{"formula": "Ca3SbP", "sg": "Cm", "xc": "r²SCAN+rVV10", "mean Bader effective charge QB of Ca [e]": 1.41, "mean Bader effective charge QB of Sb [e]": -2.09, "mean Bader effective charge QB of P [e]": -2.14}
{"formula": "barium rhodium iridium boride Ba2Rh3Ir2B4", "sg": "Fmmm, orthorhombic", "xc": "DFT-r2SCAN", "shear modulus [GPa]": 82.7, "Young's modulus [GPa]": 211, "Poisson's ratio σ": 0.28, "density [g cm⁻³]": 10.1, "B [GPa]": 153, "Ranganathan–Ostoja-Starzewski anisotropy index": 0.38}